{"compound": "short-circuited metal-insulator-metal stack of Ru(0001), monoclinic P21/c Hf0.5Zr0.5O2(001) and Ru(0001)", "system": "8 cation planes thick, ordered alloy, clamped to the polar phase's lattice, twofold axis a along the polar phase's long axis, hcp Ru strained to fit the film, abrupt single-domain model", "method": "r2SCAN+rVV10", "remark": "not checked against measurements; the electrode is strained by up to 5.9%", "magnitude of the normal component of the electric field within the film [MV/cm]": 0.0}
{"compound": "polar orthorhombic Hf0.5Zr0.5O2(111) thin film (space group Pca2_1) with rhodium (111) top and bottom electrodes shorted together", "system": "t_FE = 8 cation layers, ordered alloy, Rh (FCC) strained to match the FE, single domain, abrupt metal/FE interfaces, P = 0 for cubic fluorite", "method": "TASK on r2SCAN+rVV10 geometries", "remark": "not checked against measurements", "out-of-plane electric field in the film (negative when opposite to the polarization) [MV/cm]": 0.6}
{"compound": "a shorted capacitor of polar (Pca21) Hf0.5Zr0.5O2 (001) between TiN(110) electrodes", "system": "8 cation planes thick, ordered alloy, rock-salt TiN strained to fit the film, abrupt single-domain model, polarization counted from cubic fluorite", "method": "RPBE on r2SCAN+rVV10 geometries", "remark": "not checked against measurements", "out-of-plane electric field in the film (negative when opposite to the polarization) [MV/cm]": -5.8}
{"compound": "a shorted capacitor of tetragonal (P4mm) PbTiO3 (001) between RuO2-ended SrRuO3(001) electrodes", "system": "21 cation planes thick, ending in PbO, cubic perovskite SrRuO3 strained to fit the film, abrupt single-domain model", "method": "PBEsol on r2SCAN+rVV10 geometries", "remark": "not checked against measurements; carriers spilled into the film in r2SCAN+rVV10, so barriers and fields reflect a pinned band edge, not the interface", "out-of-plane electric field in the film (negative when opposite to the polarization) [MV/cm]": -3.0}
{"compound": "short-circuited metal-insulator-metal stack of Mo(110), monoclinic P21/c HfO2(001) and Mo(110)", "system": "8 cation planes thick, clamped to the polar phase's lattice, twofold axis a along the polar phase's long axis, bcc Mo strained to fit the film, abrupt single-domain model", "method": "LDA on r2SCAN+rVV10 geometries", "remark": "not checked against measurements", "magnitude of the normal component of the electric field within the film [MV/cm]": 0.0}
{"compound": "tetragonal KNbO3(001) film (space group P4mm) between two short-circuited MoO2-terminated SrMoO3(001) electrodes", "system": "17 cation layers, KO-terminated, cubic perovskite SrMoO3 strained to match the film, abrupt interfaces, single domain", "method": "RPBE on r2SCAN+rVV10 geometries", "remark": "not checked against measurements; sensitive to the k-mesh; carriers spilled into the film in r2SCAN+rVV10, so barriers and fields reflect a pinned band edge, not the interface", "out-of-plane electric field in the film (negative when opposite to the polarization) [MV/cm]": -1.3}
{"compound": "shorted capacitor of wurtzite Al0.67Sc0.33N (0001) on Pt(111) and under Al(111)", "system": "8 cation planes thick, ordered alloy with zigzag chains of the rarer cation, fcc Pt and fcc Al strained to fit the film, abrupt single-domain model, polarized away from the top interface", "method": "PBEsol on r2SCAN+rVV10 geometries", "remark": "not checked against measurements; an electrode reconstructed", "out-of-plane electric field in the film (negative when opposite to the polarization) [MV/cm]": 6.3}
{"compound": "a shorted capacitor of wurtzite AlN (0001) between V-ended VN(111) electrodes", "system": "8 cation planes thick, rock-salt VN strained to fit the film, abrupt single-domain model", "method": "LDA on r2SCAN+rVV10 geometries", "remark": "not checked against measurements; the electrode is strained by up to 5.6%; an electrode reconstructed", "out-of-plane electric field in the film (negative when opposite to the polarization) [MV/cm]": 6.9}